According to r2SCAN meta-GGA, CaIr3Si2 in P6/mmm has an elastic constant (C11) of 323 GPa, an elastic constant (C12) of 86.0 GPa, an elastic constant (C13) of 155 GPa, an elastic constant (C33) of 376 GPa and an elastic constant (C44) of 109 GPa.